{"formula": "B2 PtAl", "sg": "Pm-3m", "case": "+1.5% biaxial strain in the (001) plane", "xc": "DFT-PBE", "lowest optical phonon frequency at Γ (imaginary shown as negative) [1/cm]": 203.8}
{"formula": "hexagonal-diamond Ge", "sg": "P63/mmc", "xc": "DFT-PBEsol", "lowest optical phonon frequency at Γ (imaginary shown as negative) [1/cm]": 47.69}
{"formula": "wurtzite CdTe", "xc": "MACE-MPA-0 (machine-learned potential)", "lowest optical phonon frequency at Γ (imaginary shown as negative) [1/cm]": 27.41}
{"formula": "Ca6CAs2Te", "sg": "P4/mmm", "xc": "MACE-MPA-0 (machine-learned potential)", "lowest optical phonon frequency at Γ (imaginary shown as negative) [1/cm]": -185.5}
{"formula": "Mn3Co3Ga2", "sg": "P-4m2", "xc": "PET-OMat-S (machine-learned potential)", "lowest optical phonon frequency at Γ (imaginary shown as negative) [1/cm]": 129.6}
{"formula": "ordered Mg0.75Zn0.25O", "sg": "#123", "case": "pressurized to 10 GPa", "xc": "rigid-ion Morse (force field)", "lowest optical phonon frequency at Γ (imaginary shown as negative) [1/cm]": 152.8}
{"formula": "SnLiMg", "sg": "#216", "xc": "PBE+D3(BJ)", "remark": "doubtful", "lowest optical phonon frequency at Γ (imaginary shown as negative) [1/cm]": 169.8}
{"formula": "SnCdLu", "sg": "#216", "xc": "DFT-PBEsol", "lowest optical phonon frequency at Γ (imaginary shown as negative) [1/cm]": 108.7}